Simulation summary

## CH3CH2O on Ir(111) with 2.5 Me-amd nm⁻² preadsorbed, 1.61 nm² cell, Me-amd: N,N'-dimethylacetamidinate
optB88-vdW//rev-vdW-DF2 results
remark: the same calculation in rev-vdW-DF2 missed its lab check on clean surfaces; the clean surface's cell may differ in width
change in E_ads with respect to the pristine surface (positive = less strongly bound): -0.06 eV

## AlAs (F-43m), in shear on (111) along [-1-12], other stresses relaxed
RPBE results
remark: past the first instability in r2SCAN
shear stress (true) at 29.9% applied shear strain: 10.1 GPa
shear stress (true) at 31.5% applied shear strain: 10.0 GPa
shear stress (true) at 33.2% applied shear strain: 9.78 GPa
shear stress (true) at 35% applied shear strain: 9.21 GPa

## N3Ta4 (I4/mmm), interstitial Ti atom (Ti_i), vacancy-ordered rock-salt structure
r2SCAN results
partial charge on titanium from Bader analysis: 0.83 e
local magnetic moment on Ti: 0 Bohr magnetons
defect relaxation volume: 16.5 Å³
minimum Ti-N distance: 2.19 Å
minimum Ti-Ta distance: 2.31 Å

## fluorinated α-Al2O3(0001), with 15.3 F per nm², ligand transfer F* + TiCl4 → Cl* + TiFCl3, which hands Cl to a top Al atom (originally bonded to 3 O and 3 F; already with 2 Cl in place of as many F), 1.37 nm² cell
RPBE//r2SCAN+rVV10 results
remark: not checked against measurements
adsorption energy of the unreacted molecule (negative = exothermic): 0.23 eV

## 2H-AlN, Sc-Ti pair (Sc_Al–Ti_Al), charge 0, spin 1/2, about Cs symmetry, nucleus: Al with 4 N at 1.87 to 1.90 Å, 3.16 Å from the atom with the most spin, mean of 2 alike
DD-PBE0 on HSE06 geometries results
remark: the isotropic part lacks core polarization
isotropic ²⁷Al HFCC: 14.0 MHz
b(²⁷Al) = (A∥ − A_iso)/2: 1.12 MHz

## m-O2Zr, Cl-Nb pair (Cl_O–Nb_Zr), charge +1, spin 1/2, on the O site with 3 Zr at a mean 2.09 Å, about C1 symmetry, nucleus: Zr with 7 O at 2.04 to 2.26 Å, 3.35 Å from the atom with the most spin
HSE06 results
remark: hardly checked against measurements for such a metal; the isotropic part is numerically unsure by about 3 MHz; the isotropic part lacks core polarization
⁹¹Zr principal hyperfine coupling constant of smallest magnitude: -10.7 MHz
intermediate-magnitude principal value of the ⁹¹Zr hyperfine tensor: -12.1 MHz
A(⁹¹Zr) principal value (largest in magnitude): -12.9 MHz

## P42/nmc tetragonal ZrO2:(La,H), La on 3.12% of cation sites, H on 1.56% of anion sites, stress-free, one quasi-random Zr31LaO63H cell
LDA results
remark: the same calculation in r2SCAN+rVV10 missed its lab check
relative energy with respect to the ferroelectric Pca2_1 phase: 14.7 meV per formula unit

## HfO2/SiO2 gate stack on Si0.75Ge0.25(001) biaxially strained to Si, O atom (bonded to 2 Si at 1.62 to 1.64 Å with an angle of 132°; 4.2 Å from the defect's centre; 0.9 Å into the amorphous SiO2 from the Si0.75Ge0.25/SiO2 interface at the channel's upper face) at a Si vacancy with added 2 H (charge 0; 2.5 Å into the Si0.75Ge0.25 from the Si0.75Ge0.25/SiO2 interface at the channel's upper face) in a stack
r2SCAN ΔSCF on HSE06 geometries results
remark: atoms' shifts narrowly missed their lab check; one small model of the interface; the alloy is an ordered stand-in
shift in the oxygen 1s binding energy from its average in the interior of the amorphous SiO2 on the channel's upper face in the structure without the defect: -0.64 eV

## TiN(111), with a full layer of NH in the places of the next N, I atom (no bond to the surface; accepting 3 H bonds from N; one of 2 alike) of reacted SiH2I2 (split into SiH2 (on N) and 2 × I (with no bond to the surface)), coverage 1.08 per nm²
r2SCAN ΔSCF on r2SCAN+rVV10 geometries results
remark: its lab check passed, but had no case like this; an idealized termination; other products may be lower; a charge-transfer final state, so the main line may lie higher
I 3d5/2 binding energy (referenced to the Fermi level, calibrated to one measured line): 617.73 eV

## cubic Y2O3 (Ia-3), Hf on Y's site next to N on O's site, in its lowest form at each charge
DD-r2SCAN results
remark: the supercell may bias an open shell's anisotropy; not checked against measurements
lowest eigenvalue of the elastic dipole tensor in charge state +1, with the Fermi level at the VBM (positive for lattice expansion): -7.5 eV
median eigenvalue of Pij for q = +1 and EF = Ev (positive = lattice expansion): -4.3 eV
largest eigenvalue of the defect force-dipole tensor at charge +1, with the Fermi level at the valence band edge (positive when the defect expands the lattice): -3.0 eV

## α-cristobalite SiO2(101) with 4.9 single silanols per nm², band of the C-O stretch of CO bonded to Ru (the lower in wavenumber of 2 such; one mode per cell) at the reacting site after the step Ru(chd)(CO)3 → Ru(chd)(CO)2* + CO (chd = 1,3-cyclohexadiene), 1.6 nm² cell
r2SCAN+rVV10 results
remark: the product may have lower forms
average interatomic distance in the bonds that stretch: 1.164 Å
k∥ (Cartesian, interatomic, along the bond): 89.9 eV/Å²

## amorphous InGaZnO_x (In/Ga/Zn molar ratio 3/1/1), random O atom, defect-free
r2SCAN with a full core hole results
remark: such values missed their lab check; a learned potential made the glass
centroid of the O K-edge X-ray absorption spectrum between 528 and 548 eV, broadened by 1 eV, aligned to the experimental peak of ZnO and averaged over the 9 sites where O is coordinated by 3 In: 538.28 eV
O K-edge XAS centroid (528–548 eV, 1 eV broadening, calibrated to the measured ZnO peak), averaged over the 9 sites bonded to 3 In and 1 Ga: 538.46 eV
O K-edge XAS centroid (528–548 eV, 1 eV broadening, calibrated to the measured ZnO peak), averaged over the 5 sites bonded to 3 In and 1 Zn: 538.23 eV
centroid of the O K-edge X-ray absorption spectrum between 528 and 548 eV, broadened by 1 eV, aligned to the experimental peak of ZnO and averaged over the 6 sites where O is coordinated by 4 In: 538.21 eV

## cassiterite (O2Sn), diffusion of interstitial S, path: the lowest for long-range travel along one line, charge +2
r2SCAN results
remark: a rival form or path lies close; not checked against measurements
migration volume (positive if pressure raises the barrier): -3.6 Å³
biaxial strain sensitivity of the activation energy for migration, (001) plane, tension positive: -14 meV/%
min. dE_m/dε over orientations (uniaxial stress ∥ [100], tensile ε > 0): -50 meV/%
largest (most positive) strain coefficient of the migration energy among orientations, under uniaxial tension along [100]: 44 meV/%

## antipolar o-phase (Pbca) of HfO2 in which C replaces 1.56% of the host anions and charge-balancing vacancies take up 1.56% of the O sublattice, stress-free, Hf32CO62 cell
HSE06 on r2SCAN+rVV10 geometries results
remark: not checked against measurements
computed band gap Eg (counting any defect levels): 3.39 eV

## Si(111), with one OH on each top Si atom, ordered monolayer of the silanetriol C10H7F17O3Si (O-H* + R-Si(OH)3 → O-Si(OH)2R* + H2O, R = 1H,1H,2H,2H-perfluorodecyl), 3.13 molecules per nm², 2 per cell
rev-vdW-DF2 results
remark: not checked against measurements; the silanes aren't cross-linked
monolayer formation energy per molecule from the uncoated substrate and the vapor (negative values favorable): -1.67 eV
reaction energy per unit area relative to the uncoated surface and gas-phase molecules (negative = favorable): -5.2 eV/nm²

## amorphous InGaZnO_x (In/Ga/Zn molar ratio 10/1/1), In atom (bonded to 5 O; 2.61 Å from the defect) at interstitial H (charge -1; as a hydroxyl; nearest metals In at 2.6 Å, In at 2.6 Å, In at 2.7 Å, In at 2.8 Å and In at 3.1 Å)
r2SCAN results
remark: not checked against measurements; a learned potential made the glass; it may ionize in a larger cell; metals trap two of the electrons, and in HSE06 such forms are almost never as stable as charge +1; without the cell's charged background, about 0.2 eV higher per unit of positive charge; with the core hole its sign may differ
ΔEB(In 1s, initial state) with respect to the pristine-film In average: 0.12 eV
defect-induced initial-state shift in the In 1s binding energy of the same atom: 0.03 eV